r2SCAN meta-GGA run on glassy InGaZnO4, O atom (bonded to 1 In, 2 Ga and 1 Zn; 3.33 Å from the defect) at an O vacancy holding one H (charge -1; as H on metal; the missing O was bonded to 3 In and 1 Ga; nearest metals In at 1.6 Å, In at 1.8 Å, In at 2.2 Å, Zn at 3.5 Å and Ga at 3.6 Å) (remark: not checked against measurements; a learned potential made the glass; metals trap two of the electrons, and in HSE06 such forms are almost never as stable as charge +1; without the cell's charged background, about 0.2 eV higher per unit of positive charge; with the core hole its sign may differ) finished: O 1s binding energy shift without final-state effects, relative to the O average in the defect-free film = 0.36 eV, initial-state O 1s core-level binding energy shift relative to the same atom in the defect-free structure = 0.03 eV
r2SCAN meta-GGA run on non-crystalline In–Ga–Zn oxide with [In]:[Ga]:[Zn] = 5:1:6, O atom (bonded to 2 In and 1 Zn; 2.36 Å from the defect) at an O vacancy (charge 0; the missing O was bonded to 3 In; nearest metals In at 1.3 Å, In at 2.2 Å, In at 3.0 Å, Zn at 3.3 Å and In at 3.3 Å) (remark: not checked against measurements; a learned potential made the glass; includes a lasting rearrangement of the glass; with the core hole its sign may differ) finished: O 1s binding energy shift without final-state effects, relative to the O average in the defect-free film = -0.22 eV, initial-state O 1s core-level binding energy shift relative to the same atom in the defect-free structure = -0.09 eV
r2SCAN meta-GGA run on non-crystalline In-Ga oxide of metal composition In:Ga = 3:1, O atom (bonded to 2 In and 1 Ga; to 3 In and 1 Ga without the defect; 1.93 Å from the defect) at an O vacancy (charge +2; the missing O was bonded to 3 In and 1 Ga; nearest metals Ga at 1.9 Å, In at 2.3 Å, In at 2.5 Å, In at 2.5 Å and In at 3.4 Å) (remark: not checked against measurements; a learned potential made the glass; includes a lasting rearrangement of the glass; without the cell's charged background, about 0.2 eV higher per unit of positive charge; with the core hole its sign may differ) finished: O 1s binding energy shift without final-state effects, relative to the O average in the defect-free film = -0.01 eV, initial-state O 1s core-level binding energy shift relative to the same atom in the defect-free structure = -0.21 eV
r2SCAN meta-GGA run on amorphous In-Ga-Zn oxide (In:Ga:Zn = 2:1:2), O atom (bonded to 2 In and 2 Zn; 2.64 Å from the defect) at an O vacancy (charge +2; the missing O was bonded to 3 In; nearest metals In at 2.2 Å, In at 2.9 Å, In at 3.0 Å, Zn at 3.1 Å and Ga at 3.6 Å) (remark: not checked against measurements; a learned potential made the glass; without the cell's charged background, about 0.2 eV higher per unit of positive charge; with the core hole its sign may differ) finished: O 1s binding energy shift without final-state effects, relative to the O average in the defect-free film = 0.31 eV, initial-state O 1s core-level binding energy shift relative to the same atom in the defect-free structure = -0.01 eV